DFT results

formula	symmetry	method	remark	net spin moment [Bohr magnetons per atom]
InTi$_3$B$_4$	R$\bar{3}$m, No. 166	r²SCAN	-	0.00
CrB-type GaSc	-	r²SCAN	the magnetic order is undecided	0.10